Computed values

Compound & Space group & System & Method & Result \\
\hline
Ti3Sn & Pm-3m, #221 & +1% uniaxial strain along [111], other dimensions held & DFT-r2SCAN & average DOS within approximately ±0.2 eV of the Fermi level 1.225 states/eV per atom; strain energy E_s 1.377 meV/atom; uniaxial stress σ (positive in tension) 2.410 GPa \\
NbMo3 & P4/mmm, #123 & - & DFT-r2SCAN & bulk modulus B_0 248 GPa \\